Calculated properties

With PBEsol, we obtain for In3MgSr8Ba4 [I4mm, tetragonal] a longitudinal sound speed in the polycrystalline material of 2.769 km s⁻¹, a speed of sound (shear waves, polycrystal) of 1.606 km s⁻¹ and an elastic Debye temperature θD of 149.8 K.
With PBEsol, we obtain for LiNaFrP [Pmn2_1, orthorhombic] a longitudinal sound speed in the polycrystalline material of 2.652 km s⁻¹, a speed of sound (shear waves, polycrystal) of 1.402 km s⁻¹ and an elastic Debye temperature θD of 152.9 K.
With PBEsol, we obtain for In4Au8Zr7Hf [Amm2, orthorhombic] a longitudinal sound speed in the polycrystalline material of 4.327 km s⁻¹, a speed of sound (shear waves, polycrystal) of 2.276 km s⁻¹ and an elastic Debye temperature θD of 280.1 K.
Calculations on Al3MnLa [Pm-3m, cubic] with PET-OMat-S (machine-learned potential) yield a longitudinal sound speed in the polycrystalline material of 5.925 km s⁻¹, a speed of sound (shear waves, polycrystal) of 3.544 km s⁻¹ and an elastic Debye temperature θD of 431.4 K.
Calculations on CoMn2Cr [P4/mmm, tetragonal] with PBEsol (remark: doubtful) yield a longitudinal sound speed in the polycrystalline material of 6.468 km s⁻¹, a speed of sound (shear waves, polycrystal) of 3.670 km s⁻¹ and an elastic Debye temperature θD of 542.4 K.
With PBEsol, we obtain for KI [Fm-3m] a longitudinal sound speed in the polycrystalline material of 2.551 km s⁻¹, a speed of sound (shear waves, polycrystal) of 1.391 km s⁻¹ and an elastic Debye temperature θD of 132.3 K. As measured, it has a longitudinal speed of sound of 2.498 km/s (rock salt, single crystal, 300 K, Hill average of single-crystal constants, ultrasonic pulse), a transverse speed of sound of 1.387 km/s (rock salt, single crystal, 298 K, Hill average of single-crystal constants, ultrasonic pulse) and a Debye temperature of 131 K (single crystal).
With PBEsol, we obtain for Ga3AlAu4Zr4 [P-43m, cubic] a longitudinal sound speed in the polycrystalline material of 4.599 km s⁻¹, a speed of sound (shear waves, polycrystal) of 2.376 km s⁻¹ and an elastic Debye temperature θD of 291.0 K.
Calculations on Zr6AlGaSe2 [Amm2] with PBEsol yield a longitudinal sound speed in the polycrystalline material of 5.280 km s⁻¹, a speed of sound (shear waves, polycrystal) of 2.724 km s⁻¹ and an elastic Debye temperature θD of 330.8 K.
With PBEsol, we obtain for HgMgTeSe [Pm, monoclinic] a longitudinal sound speed in the polycrystalline material of 3.221 km s⁻¹, a speed of sound (shear waves, polycrystal) of 1.509 km s⁻¹ and an elastic Debye temperature θD of 161.7 K.
Calculations on CoPtZn2 [Fm-3m] with PET-OMat-S (machine-learned potential) yield a longitudinal sound speed in the polycrystalline material of 4.441 km s⁻¹, a speed of sound (shear waves, polycrystal) of 2.094 km s⁻¹ and an elastic Debye temperature θD of 295.9 K.
With PET-MAD-S 1.6 (machine-learned potential), we obtain for rock-salt yttrium monotelluride [Fm-3m, cubic] a longitudinal sound speed in the polycrystalline material of 3.682 km s⁻¹, a speed of sound (shear waves, polycrystal) of 1.652 km s⁻¹ and an elastic Debye temperature θD of 180.3 K.
Calculations on Zn2NiFe [P4/mmm, tetragonal] with PBEsol yield a longitudinal sound speed in the polycrystalline material of 5.444 km s⁻¹, a speed of sound (shear waves, polycrystal) of 2.852 km s⁻¹ and an elastic Debye temperature θD of 417.6 K.
With SevenNet-l3i5 (machine-learned potential), we obtain for neptunium monoxide (NpO) [Fm-3m, cubic] a longitudinal sound speed in the polycrystalline material of 4.572 km s⁻¹, a speed of sound (shear waves, polycrystal) of 2.596 km s⁻¹ and an elastic Debye temperature θD of 353.7 K.
Calculations on PdRuAs [F-43m, cubic] with PET-MAD-S 1.6 (machine-learned potential) yield a longitudinal sound speed in the polycrystalline material of 5.311 km s⁻¹, a speed of sound (shear waves, polycrystal) of 2.789 km s⁻¹ and an elastic Debye temperature θD of 370.3 K.
With PBEsol, we obtain for Gd4Rb3CsSe8 [R-3m, rhombohedral] a longitudinal sound speed in the polycrystalline material of 3.474 km s⁻¹, a speed of sound (shear waves, polycrystal) of 2.000 km s⁻¹ and an elastic Debye temperature θD of 211.2 K.
With PBEsol, we obtain for Nb2PdPtGe2 [Pmc21] a longitudinal sound speed in the polycrystalline material of 5.175 km s⁻¹, a speed of sound (shear waves, polycrystal) of 2.488 km s⁻¹ and an elastic Debye temperature θD of 333.0 K.
With PBEsol, we obtain for Bi2Pb2AsPO10 [P1, triclinic] a longitudinal sound speed in the polycrystalline material of 3.069 km s⁻¹, a speed of sound (shear waves, polycrystal) of 1.787 km s⁻¹ and an elastic Debye temperature θD of 236.4 K.
Calculations on Zn2Be2TeS3 [Cm, monoclinic] with PBEsol yield a longitudinal sound speed in the polycrystalline material of 5.599 km s⁻¹, a speed of sound (shear waves, polycrystal) of 3.130 km s⁻¹ and an elastic Debye temperature θD of 392.1 K.
With PBEsol, we obtain for BaLi2SiSTeSe2 [Cm, monoclinic] a longitudinal sound speed in the polycrystalline material of 3.744 km s⁻¹, a speed of sound (shear waves, polycrystal) of 2.035 km s⁻¹ and an elastic Debye temperature θD of 230.2 K.
Calculations on Au2V3Nb [Amm2, orthorhombic] with PBEsol yield a longitudinal sound speed in the polycrystalline material of 4.880 km s⁻¹, a speed of sound (shear waves, polycrystal) of 2.281 km s⁻¹ and an elastic Debye temperature θD of 309.7 K.
Calculations on Pd2Co [I4/mmm, tetragonal] with PBEsol yield a longitudinal sound speed in the polycrystalline material of 5.407 km s⁻¹, a speed of sound (shear waves, polycrystal) of 2.840 km s⁻¹ and an elastic Debye temperature θD of 398.6 K.
With PBEsol, we obtain for K2TeI3Br [Fmm2, orthorhombic] a longitudinal sound speed in the polycrystalline material of 2.041 km s⁻¹, a speed of sound (shear waves, polycrystal) of 1.125 km s⁻¹ and an elastic Debye temperature θD of 108.3 K.
With PBEsol, we obtain for GaFe5 [Cmmm, orthorhombic] a longitudinal sound speed in the polycrystalline material of 5.775 km s⁻¹, a speed of sound (shear waves, polycrystal) of 2.997 km s⁻¹ and an elastic Debye temperature θD of 444.9 K.
Calculations on AlCuCoTa [F-43m, cubic] with PBEsol yield a longitudinal sound speed in the polycrystalline material of 5.200 km s⁻¹, a speed of sound (shear waves, polycrystal) of 2.383 km s⁻¹ and an elastic Debye temperature θD of 339.0 K.
Calculations on Fe2MnGe [F-43m, cubic] with r2SCAN (remark: doubtful) yield a longitudinal sound speed in the polycrystalline material of 4.727 km s⁻¹, a speed of sound (shear waves, polycrystal) of 1.987 km s⁻¹ and an elastic Debye temperature θD of 287.3 K.
With HSE06, we obtain for GaInFe4Y4 [C2/m, monoclinic] a longitudinal sound speed in the polycrystalline material of 4.596 km s⁻¹, a speed of sound (shear waves, polycrystal) of 2.392 km s⁻¹ and an elastic Debye temperature θD of 293.9 K.
With PBEsol, we obtain for Zn3CdMg2S6 [P31m, trigonal] a longitudinal sound speed in the polycrystalline material of 5.226 km s⁻¹, a speed of sound (shear waves, polycrystal) of 2.549 km s⁻¹ and an elastic Debye temperature θD of 308.1 K.
Calculations on CuCo3Nb2 [Ama2, orthorhombic] with PBEsol yield a longitudinal sound speed in the polycrystalline material of 6.187 km s⁻¹, a speed of sound (shear waves, polycrystal) of 3.191 km s⁻¹ and an elastic Debye temperature θD of 458.5 K.
Calculations on Zn4SeTeS2 [Cm, monoclinic] with PBEsol yield a longitudinal sound speed in the polycrystalline material of 4.545 km s⁻¹, a speed of sound (shear waves, polycrystal) of 2.387 km s⁻¹ and an elastic Debye temperature θD of 283.3 K.
With HSE06, we obtain for Ir6ScYB [F-43m, cubic] a longitudinal sound speed in the polycrystalline material of 5.289 km s⁻¹, a speed of sound (shear waves, polycrystal) of 2.995 km s⁻¹ and an elastic Debye temperature θD of 405.5 K.
With PBEsol, we obtain for AuNiPd2 [R-3m, rhombohedral] a longitudinal sound speed in the polycrystalline material of 4.494 km s⁻¹, a speed of sound (shear waves, polycrystal) of 2.089 km s⁻¹ and an elastic Debye temperature θD of 288.4 K.
With PBEsol, we obtain for CoNbTi2Hf3Sb2 [Amm2, orthorhombic] a longitudinal sound speed in the polycrystalline material of 4.862 km s⁻¹, a speed of sound (shear waves, polycrystal) of 2.704 km s⁻¹ and an elastic Debye temperature θD of 338.4 K.